Computed values

Within r²SCAN+rVV10, monoclinic strontium hafnium sulfide [C2/m, no. 12] is found to have a hull distance of 92 meV atom⁻¹, an E_coh per atom of 5.60 eV per atom, a ρ_calc of 4.99 g/cm^3 and a formation energy E_f calculated with spin–orbit coupling (SOC) of -2.028 eV per atom.
La4FeSn [P-1] was studied in r²SCAN, where its average Bader charge of La equals 0.80 e, its average Bader charge of Fe equals -1.35 e and its average Bader charge of Sn equals -1.85 e.
Within r²SCAN, orthorhombic La4Cu3Zn [Pmm2, no. 25] is found to have a (ρλ)_max (worst transport axis) of 19.4 ×10⁻¹⁶ Ω m².
Within r²SCAN+U+rVV10, MnNbCl6 [C2/c] is found to have a net magnetic moment μ of 0.50 μ_B/atom.
Ti2NbGa2 [P4/mbm] was studied in r²SCAN, where its N(EF) equals 0.92 per eV per atom.
orthorhombic Mg3Au2Ga2 [Cmmm, no. 65] was studied in r²SCAN, where its bandwidth of hyperbolic dispersion equals 0.00 eV and its interband ε2 averaged over 800–2500 nm equals 47.
monoclinic K2InNpBr8 [P2/m, no. 10] was studied in HSE, where its calculated minimum direct band gap equals 2.22 eV.
Within r²SCAN+rVV10, tetragonal RbYTe4 [P4/nbm, no. 125] is found to have a mh (∥ ab) of 0.26 m0 and an effective mass of holes in the c direction of 39 m0.